MS2 gives tetragonal intermetallic MgIn₂ [I4/mmm] a density of states within about 0.4 eV of the Fermi level of 0.427 states/eV per atom. HSEsol predicts that a neutral native O interstitial in orthorhombic yttrium scandium oxide YSc₂O₄ [Cmcm] (42-atom cell) has a density of states within about 0.4 eV of the Fermi level of 0.095 states/eV per atom. r2SCAN+SOC predicts that La2AuCu2 [P4/mbm] has a density of states within about 0.4 eV of the Fermi level of 0.727 states/eV per atom. HSE06 predicts that Sr substituting for La in LaNbSi3 [P63/mmc] (1 in 6) has a density of states within about 0.4 eV of the Fermi level of 0.330 states/eV per atom. r2SCAN predicts that neutral antisite Ga on the S sublattice (5-fold site) in rhombohedral silver gallium bismuth sulfide Ag₃GaBi₃S₈ [R3̄m] (30-atom cell) has a density of states within about 0.4 eV of the Fermi level of 0.154 states/eV per atom. r2SCAN gives the neutral Ti vacancy (site 3 of 3) in monoclinic intermetallic Ti₃Ta₂Nb₂Ru₇ [Pm] (28-atom cell) a density of states within about 0.4 eV of the Fermi level of 0.621 states/eV per atom. TM predicts that monoclinic NbMoS₃Se [Cm] has a density of states within about 0.4 eV of the Fermi level of 0.409 states/eV per atom and a largest spin moment on one atom of 0.000 μB. SOGGA predicts that Cr substituting for Cu in TiCu2Al [Fm-3m] (1 in 16) has a density of states within about 0.4 eV of the Fermi level of 0.464 states/eV per atom. HSE12 gives a Rb substitutional on K in hexagonal intermetallic KAg₂ [P6₃/mmc] (1 in 12) a density of states within about 0.4 eV of the Fermi level of 0.263 states/eV per atom. PBEsol predicts that a Mn substitutional on Cr in tetragonal intermetallic CrPt₂Ni [P4/mmm] (1 in 8) has a density of states within about 0.4 eV of the Fermi level of 1.151 states/eV per atom, a spin polarisation near the Fermi level of 57.77 %, a net spin moment of the cell of 19.96 μB and a largest spin moment on one atom of 3.612 μB. LDA predicts that neutral antisite P on the Am sublattice in cubic americium phosphide (AmP) [Fm3̄m] (32-atom cell) has a density of states within about 0.4 eV of the Fermi level of 1.826 states/eV per atom, a spin polarisation near the Fermi level of 95.13 %, a net spin moment of the cell of 89.79 μB and a largest spin moment on one atom of 5.699 μB. LDA gives a neutral Zr vacancy (17-fold site) in Zr5Ge3O [P63/mcm] (36-atom cell) a density of states within about 0.4 eV of the Fermi level of 0.443 states/eV per atom. PBEsol gives monoclinic intermetallic Pt₈AgAu [P2/m] a density of states within about 0.4 eV of the Fermi level of 1.217 states/eV per atom, a shear modulus (Hill average) of 62.98 GPa, a Young's modulus (Hill average) of 174.5 GPa, a highest zone-centre vibration of the computed cell of 209.3 cm⁻¹, an energy of mixing from Pt4Ag and Pt4Au in the R-3m structure of -5.824 meV/atom and a Poisson's ratio (Hill average) of 0.385. LDA gives AlB2-type TiB2 [P6/mmm] a density of states within about 0.4 eV of the Fermi level of 0.135 states/eV per atom. HSE06 gives tetragonal intermetallic ScTiPd₆ [P4/mmm] (remark: doubtful) a density of states within about 0.4 eV of the Fermi level of 0.288 states/eV per atom. LDA gives cubic uranium dioxide (remark: doubtful) a density of states within about 0.4 eV of the Fermi level of 1.581 states/eV per atom and a spin polarisation near the Fermi level of 73.87 %. rev-vdW-DF2 gives Ga substituting for Ge (8-fold site) in Sr5Ge3 [I4/mcm] (1 in 12) a density of states within about 0.4 eV of the Fermi level of 0.647 states/eV per atom. r2SCAN gives SnGeSi7C3 [Cm] a density of states within about 0.4 eV of the Fermi level of 0.160 states/eV per atom and an energy of mixing from Ge2Si7C3 and Sn2Si7C3 in the Cm structure of 48.39 meV/atom. PBEsol predicts that a B substitutional on C (site 1 of 3) in rhombohedral Nb₆C₃N [R3] (1 in 12) has a density of states within about 0.4 eV of the Fermi level of 0.443 states/eV per atom. HSE06 gives neutral antisite Y on the Al sublattice (12-fold site) in tetragonal intermetallic YMn₄Al₈ [I4/mmm] (26-atom cell) a density of states within about 0.4 eV of the Fermi level of 0.347 states/eV per atom. r2SCAN+rVV10 gives a Pt substitutional on Ir (site 1 of 3) in orthorhombic calcium iridium indium germanide Ca₂Ir₄InGe₃ [C222] (1 in 12) a density of states within about 0.4 eV of the Fermi level of 0.411 states/eV per atom. r2SCAN gives an O substitutional on S in tetragonal ytterbium manganese sulfide Yb₂MnS₄ [I4₁/amd] (1 in 16) (remark: 4f moments left out) a density of states within about 0.4 eV of the Fermi level of 0.000 states/eV per atom, a net spin moment of the cell of 20 μB and a largest spin moment on one atom of 4.452 μB. r2SCAN predicts that a Hf substitutional on La in trigonal magnesium lanthanum silicide Mg₆La₂Si₃ [P31m] (1 in 12) has a density of states within about 0.4 eV of the Fermi level of 0.216 states/eV per atom. HSE12s predicts that the neutral Ti vacancy (site 5 of 5) in trigonal Ti₅NbC₂N₄ [P3m1] (48-atom cell) has a density of states within about 0.4 eV of the Fermi level of 0.237 states/eV per atom. PBEsol gives tetragonal intermetallic Y₈Cu₃Au₃Zn₂ [I4/mmm] a density of states within about 0.4 eV of the Fermi level of 0.716 states/eV per atom, a shear modulus (Hill average) of 37.60 GPa, a Young's modulus (Hill average) of 97.89 GPa, a highest zone-centre vibration of the computed cell of 176.6 cm⁻¹, an energy of mixing from Y4Au3Zn and Y4Cu3Zn in the P4/mmm structure of 0.276 meV/atom and a Poisson's ratio (Hill average) of 0.302. optB88-vdW gives trigonal HfPd₃Te₇Se [P3m1] a density of states within about 0.4 eV of the Fermi level of 0.446 states/eV per atom. PBEsol gives a Zr substitutional on Sc (site 2 of 2) in monoclinic Sc₆GeSe₂S₃ [C2/m] (1 in 18) a density of states within about 0.4 eV of the Fermi level of 0.434 states/eV per atom. r2SCAN+rVV10 gives triclinic intermetallic La₃In₃Ga [P1̄] a density of states within about 0.4 eV of the Fermi level of 0.769 states/eV per atom. vdW-DF-cx gives Zn substituting for Mg in Mg2PdBi [P4/mmm] (1 in 16) a density of states within about 0.4 eV of the Fermi level of 0.346 states/eV per atom. LDA gives tetragonal intermetallic Sc₂ZrCo₃ [P4/mmm] a density of states within about 0.4 eV of the Fermi level of 0.814 states/eV per atom and a largest spin moment on one atom of 0.000 μB. r2SCAN predicts that Mo5B2P [I4/mcm] has a density of states within about 0.4 eV of the Fermi level of 0.614 states/eV per atom, a shear modulus (Hill average) of 132.7 GPa, a Young's modulus (Hill average) of 345.5 GPa, an elastic constant C11 of 489.3 GPa, an elastic constant C12 of 178.9 GPa and an elastic constant C13 of 225.9 GPa. mBEEF predicts that W substituting for Zr in Zr3O [R-3c] (4.17% W) has a density of states within about 0.4 eV of the Fermi level of 0.595 states/eV per atom.